| Compound | Functional | Hole barrier from the first layer into the second [eV] | Theoretical first layer's gap [eV] |
|---|---|---|---|
| germanium/Si0.8125Ge0.0625Sn0.125, coherently strained to (001)-oriented Ge | HSE06 with spin–orbit coupling | 0.352 | 0.716 |